First-principles data

1. CdAsP (I212121), Se_{P} center: DD-RSH-CAM E(0/+1) - E_VBM 1.14 eV, E_CBM - E(0/+1) 0.01 eV
2. BaBi2S4(001) slab (Cmcm), outermost layer S, subsurface Bi, from the bulk band edges: hybrid DFT (HSE06) valence band maximum below the vacuum level 5.94 eV